Q: What does LAK on r2SCAN geometries give for ZnO (P63mc) with Sb on 2.78% of the Zn sites (1.2×10²¹ cm⁻³) (periodic array of neutral dopants, at the undoped r2SCAN lattice, site symmetry 3m, no spin-orbit coupling) (remark: not checked against measurements; another form is close in energy, and other methods may prefer it)?
A: The folding-corrected band slope dE/dk at the Fermi surface relative to the undoped band's is 0.87, the Bloch character of the unfolded band at the Fermi energy is 76 %, the projection of the band onto Sb atoms at the Fermi surface is 6.3 % and the pre-doping band weight on the replaced atom at EF is 1.2 %.

Task: estimate the DD-PBE0 on r2SCAN geometries result for an extra Ru atom in amorphous Al2SiO5 (charge -1, Fermi level at mid-gap, mean over cells' lowest sites) (remark: not checked against measurements; a learned potential made the glass).
Answer: formation energy with μ_Ru set to the energy of an isolated Ru atom 0.12 eV